First-principles data

Task: estimate the r²SCAN result for a Zn atom (with a share of the trapped electrons; neighbours O at 1.90 and 1.94 Å; nearest metal In at 2.61 Å; 2.83 Å from the defect) at an O vacancy holding one H (charge -1; as H on metal; the missing O was bonded to 1 Ga and 2 Zn; nearest metals Ga at 1.6 Å, Zn at 2.4 Å, Zn at 2.8 Å, Zn at 3.3 Å and Ga at 3.3 Å) in low-density non-crystalline InGaZnO4 (mass density 5.53 g/cm³) (remark: such values missed their lab check; a learned potential made the glass; metals trap two of the electrons, and in HSE06 such forms are almost never as stable as charge +1).
Answer: ⁶⁷Zn NMR quadrupolar coupling parameter C_Q 44.6 MHz and η (EFG) 0.39

Task: estimate the ωB97X-D3(BJ) result for the pre-reaction complex of the gas-phase ligand exchange AlF3 + Al(CH3)3 → Al(CH3)F2 + Al(CH3)2F (singlet).
Answer: r_Al–F (bond formed during the reaction) 4.80 angstrom and bond order (Mayer) of the Al–F bond formed on going from reactants to products 0.00